Simulation summary

r²SCAN gives an H atom (of a hydroxyl; nearest O at 0.979 and 2.01 Å; its O has Zn at 1.91 Å (which has 4 O), Ga at 2.13 Å (5 O), In at 2.31 Å (6 O)) at interstitial H (charge +1; as a hydroxyl; nearest metals Zn at 2.2 Å, In at 2.5 Å, In at 2.6 Å, Ga at 2.6 Å and In at 2.7 Å) in amorphous InGaZnO4 (remark: such values missed their lab check, which had only other elements; a learned potential made the glass) a ²H NMR quadrupolar coupling parameter C_Q of 0.252 MHz and an EFG asymmetry parameter η of 0.04.